* Na₂Mn(SO₄)₂·4H₂O [P2₁/c]: r2SCAN+U stiffness matrix element C11 56.1 GPa, stiffness matrix element C12 26.9 GPa, stiffness matrix element C13 26.7 GPa, stiffness matrix element C22 56.6 GPa, stiffness matrix element C23 19.7 GPa, stiffness matrix element C33 72.7 GPa
* MgRuIn4 [I4/mcm]: r2SCAN stiffness matrix element C11 84.5 GPa, stiffness matrix element C12 74.4 GPa, stiffness matrix element C13 58.1 GPa, stiffness matrix element C33 99.8 GPa, stiffness matrix element C44 22.8 GPa, stiffness matrix element C66 17.5 GPa
* GdS₂ (gadolinium disulfide) [P2₁/c]: r2SCAN stiffness matrix element C11 169 GPa, stiffness matrix element C12 57.4 GPa, stiffness matrix element C13 44.7 GPa, stiffness matrix element C22 135 GPa, stiffness matrix element C23 51.7 GPa, stiffness matrix element C33 138 GPa
* Ag6 S1 Se2 [C2/c]: r2SCAN (remark: elastically unstable) stiffness matrix element C11 45.8 GPa, stiffness matrix element C12 15.1 GPa, stiffness matrix element C13 22.7 GPa, stiffness matrix element C22 31.0 GPa, stiffness matrix element C23 20.0 GPa, stiffness matrix element C33 40.2 GPa
* C₁₀H₂₈Cl₄P₄Si [P1̄]: r2SCAN+rVV10 stiffness matrix element C45 1.0 GPa, stiffness matrix element C46 -1.8 GPa, stiffness matrix element C56 -1.4 GPa
* DyMnO3 [P63cm]: r2SCAN+U stiffness matrix element C11 232 GPa, stiffness matrix element C12 115 GPa, stiffness matrix element C13 132 GPa, stiffness matrix element C33 332 GPa, stiffness matrix element C44 102 GPa
* Cu3 O14 P4 [P2₁/c]: r2SCAN stiffness matrix element C11 79.2 GPa, stiffness matrix element C12 20.3 GPa, stiffness matrix element C13 23.0 GPa, stiffness matrix element C22 48.4 GPa, stiffness matrix element C23 14.6 GPa, stiffness matrix element C33 132 GPa
* Nb3BAs [Cmcm]: r2SCAN stiffness matrix element C11 325 GPa, stiffness matrix element C12 146 GPa, stiffness matrix element C13 130 GPa, stiffness matrix element C22 231 GPa, stiffness matrix element C23 171 GPa, stiffness matrix element C33 368 GPa